With unimolecular rate theory on ωB97M-V//PBE0-D3(BJ), we obtain for gaseous Hf(N(CH3)2)4 (10 Pa in 100 Pa of N2) (remark: this method missed its lab check on main-group rates) a log10 of the total unimolecular decomposition rate constant in s⁻¹ at 400 °C, one-step channels of -0.3.